Within HSE06 hybrid DFT, ScRhSi2 (Pnma) (r2SCAN structure, axes b < a < c) is found to have a v_F (Fermi-surface average) of 5.78 ×10⁵ m/s.

LaCuPb (P63/mmc) (geometry optimized at the r²SCAN level) was studied in LAK, where its v_F (Fermi-surface average) equals 5.28 ×10⁵ m/s.

Within r2SCAN meta-GGA, Ni2HfSb (P63/mmc) (geometry optimized at the r²SCAN level) is found to have a v_F (Fermi-surface average) of 3.54 ×10⁵ m/s.

CaTl3 (Pm-3m) (geometry optimized at the r²SCAN level) was studied in LAK, where its v_F (Fermi-surface average) equals 11.0 ×10⁵ m/s.

Within LAK, LuPdAl (P-62m) (geometry optimized at the r²SCAN level) is found to have a v_F (Fermi-surface average) of 5.92 ×10⁵ m/s.

LaPd2Ga3 (P6/mmm) (geometry optimized at the r²SCAN level) was studied in GGA-PBEsol, where its v_F (Fermi-surface average) equals 7.66 ×10⁵ m/s.

BaPdSb2 (Cmcm) (at the r2SCAN equilibrium geometry, lattice constants ordered a < c < b) was studied in r2SCAN meta-GGA (remark: without dispersion, so weakly bound layers or chains may lie too far apart), where its v_F (Fermi-surface average) equals 7.14 ×10⁵ m/s.

Os4Al13 (C2/m) (r2SCAN structure, axes b < c < a) was studied in LAK, where its v_F (Fermi-surface average) equals 5.03 ×10⁵ m/s.

Pt5SiSb (P4/mmm) (geometry optimized at the r²SCAN level) was studied in GGA-PBEsol, where its v_F (Fermi-surface average) equals 4.11 ×10⁵ m/s.

Within HSE06 hybrid DFT, TaNiP (Pnma) (r2SCAN-optimized geometry with lattice parameters b < a < c) is found to have a v_F (Fermi-surface average) of 6.02 ×10⁵ m/s.

Within LAK, TiOsP (P-62m) (geometry optimized at the r²SCAN level) is found to have a v_F (Fermi-surface average) of 2.53 ×10⁵ m/s.

TaTe4 (P4/mcc) (geometry optimized at the r²SCAN level) was studied in GGA-PBEsol (remark: without dispersion, so weakly bound layers or chains may lie too far apart), where its v_F (Fermi-surface average) equals 4.60 ×10⁵ m/s.

CaPd2As2 (I4/mmm) (geometry optimized at the r²SCAN level) was studied in r2SCAN+SOC, where its v_F (Fermi-surface average) equals 7.07 ×10⁵ m/s.

Within r2SCAN meta-GGA, NbRhSi (Pnma) (r2SCAN-optimized geometry with lattice parameters b < a < c) is found to have a v_F (Fermi-surface average) of 3.17 ×10⁵ m/s.

Within LAK, LuNi4P2 (P42/mnm) (r2SCAN structure) is found to have a v_F (Fermi-surface average) of 2.61 ×10⁵ m/s.

Pd5CdP (P4/mmm) (geometry optimized at the r²SCAN level) was studied in HSE06 hybrid DFT, where its v_F (Fermi-surface average) equals 8.03 ×10⁵ m/s.

LaAuAl3 (I4mm) (geometry optimized at the r²SCAN level) was studied in r2SCAN meta-GGA, where its v_F (Fermi-surface average) equals 8.02 ×10⁵ m/s.

YPtSi (Pnma) (r2SCAN-optimized geometry with lattice parameters b < a < c) was studied in GGA-PBEsol, where its v_F (Fermi-surface average) equals 5.40 ×10⁵ m/s.

Within GGA-PBEsol, Ba2N (R-3m) (geometry optimized at the r²SCAN level) (remark: without dispersion, so weakly bound layers or chains may lie too far apart) is found to have a v_F (Fermi-surface average) of 3.06 ×10⁵ m/s.

Within LAK, B2 ScCu (Pm-3m) (geometry optimized at the r²SCAN level) is found to have a v_F (Fermi-surface average) of 6.14 ×10⁵ m/s.

Within LAK, LuCd3 (Cmcm) (r2SCAN structure, axes c < a < b) is found to have a v_F (Fermi-surface average) of 8.25 ×10⁵ m/s.

Pd3Bi2Se2 (C2/m) (r2SCAN structure, axes c < b < a) was studied in HSE06 hybrid DFT, where its v_F (Fermi-surface average) equals 7.64 ×10⁵ m/s.

Cr3Si-type Nb3Pt (geometry optimized at the r²SCAN level) was studied in r2SCAN meta-GGA (remark: the lattice has imaginary phonons at 295 K in one or more functionals), where its v_F (Fermi-surface average) equals 2.15 ×10⁵ m/s.

TiRuSi (Pnma) (r2SCAN-optimized geometry with lattice parameters b < a < c) was studied in LAK, where its v_F (Fermi-surface average) equals 2.41 ×10⁵ m/s.